Simulation summary

Crystal, Symmetry, Functional, D_calc [g/cc], Formation energy with respect to competing phases [meV atom⁻¹], Cohesive energy [eV atom⁻¹]
NaBaCoH₆, "F4̄3m, No. 216", DFT-r2SCAN, 3.45, -26, 2.88